| formula | space group | system | functional | remark | result |
|---|---|---|---|---|---|
| La3Co | Pnma | (001) surface plane, 9.7 Å thick layer | DFT-PBEsol | - | vacuum work function 2.69 eV |
| Y5ZrSb6 | C2/m | - | DFT-r2SCAN | - | DOS near EF (about ±0.4 eV) 0.260 states/eV per atom |
| ZrNbGa | I4/mmm | - | HSE12s | - | calculated band gap 0.00 eV |
| Hf2ZrNi4Si4 | C2/m | neutral Si-site vacancy (6-fold site), supercell size: 33 atoms | DFT-HSE06 | doubtful: a label or description may not fit the structure that was computed | DOS near EF (about ±0.4 eV) 0.295 states/eV per atom |